Computed values

With PBEsol, we obtain for a (110)-oriented surface of TeZn (film thickness 8.6 Å) a mean distance to the nearest neighbour of 2.583 Å, a distance between the film's outermost nuclei of 6.867 Å and a shortest distance between two atoms of 2.575 Å. Calculations on a (001)-oriented surface of AlBMo MAB phase (film thickness 7.7 Å) with PBEsol yield a mean distance to the nearest neighbour of 2.141 Å, a distance between the film's outermost nuclei of 6.422 Å and a shortest distance between two atoms of 1.744 Å. With LAK, we obtain for HfMo2Si2Zr in Pmc21 a density of states within about 0.4 eV of the Fermi level of 0.398 states/eV per atom. Calculations on Hf substituting for Ti in a sheet of CdTiCl6 (1 in 4) with r²SCAN (remark: doubtful: it includes the strain energy of another functional's geometry) yield a substitution energy of -1.81 eV. Calculations on the (11-20) surface of InAu2BiSb2 in R3m (9.3 Å film) with PBE yield a mean distance to the nearest neighbour of 2.791 Å, a distance between the film's outermost nuclei of 7.280 Å and a shortest distance between two atoms of 2.679 Å. With PBE, we obtain for a substitutional Fe impurity at the Mo site in MoSe4W in P-6m2 (-1.6% (0001) epitaxial strain, dopant fraction 1/4) a theoretical gap between filled and empty levels of 0.063 eV. Calculations on a substitutional Se impurity at the Te site in NiSc6Te2 in P31m (1/6 substitution) with PBEsol yield a lattice constant a of 7.646 Å, a lattice constant c of 3.663 Å, a mean distance from the doped site to its 9 nearest neighbours of 2.920 Å and a change in volume per atom of -1.539 %. With LDA, we obtain for the (11-20) surface of Zn5Se4Te in R3m (6.0 Å film) an electron affinity of 4.01 eV. With CHGNet 0.3.0 (machine-learned potential), we obtain for a (010)-oriented surface of GaIn3P4 in Cm (film thickness 6.1 Å) a surface energy of 0.22 J/m². Calculations on Ga substituting for Si (site 2 of 3) in Ge3Si3N8 in Pm (1 in 6) with PBE (remark: doubtful: it includes the strain energy of another functional's geometry) yield a substitution energy of 3.10 eV. Calculations on the (100) surface of TiZrO4 in P-421m (9.5 Å film) with PBE yield an electron affinity of 4.52 eV. Calculations on the (11-20) surface of Al2GaP2As in P3m1 (3.9 Å film) with PBE yield a surface energy of 0.60 J/m².